* amorphous SiO2 film surface with an areal OH density of 4.1/nm², reaction O-H* + MoCl5 → O-MoCl4* + HCl at a full inhibitor layer of phenylphosphonic acid (bound by PhPO3H2 + OH* → PC6H6O3* + H2O; 3.4 per nm²), 1.45 nm² of surface per supercell: HSE06-D3(BJ)//r²SCAN+rVV10 (remark: not checked against measurements; from a constrained structure, not a true saddle; one patch of a glass that a learned potential made; the slab has a lower form) apparent barrier (transition state vs. separated reactants) 3.75 eV, reaction barrier from the adsorbed state 4.51 eV, transition-state destabilization by the inhibitor (positive if raised), inhibited minus uninhibited surface at their respective best sites 4.26 eV
* the gas-phase dissociative ionization e⁻ + ZnEt(NH2) → Zn(NH2)⁺ + C2H5 + 2 e⁻: r²SCAN-D4//ωB97X-D3(BJ) (remark: not checked against measurements) reaction threshold energy from thermochemistry at 0 K 10.88 eV
* Ge2O≡Si• center near the interface of HfO2/SiO2 with Si0.75Ge0.25(001) coherently strained to Si, 0.4 Å into the Si0.75Ge0.25 from interface 4, the lower (001) face of Si0.75Ge0.25 against SiO2, total charge 0, reaction: Si• + H2 → Si-H + H: HISS (remark: one path at one site in one model; the released atom ends up bonded, not free; the same calculation in HSE06 missed its lab check) Ea,fwd 0.99 eV
* amorphous InGaZnO4, O atom (of a hydroxyl; neighbours Ga at 1.87 Å (which has 4 O), Zn at 2.09 Å (4 O), Zn at 2.09 Å (4 O); H at 1.000 Å; 1.0 Å from the defect) at interstitial H (charge +1; as a hydroxyl; nearest metals Ga at 2.5 Å, Zn at 2.5 Å, Zn at 2.5 Å, Zn at 2.6 Å and Ga at 3.0 Å): r2SCAN (remark: such values missed their lab check; a learned potential made the glass) NQCC C_Q for ¹⁷O -4.97 MHz, EFG asymmetry parameter η 0.28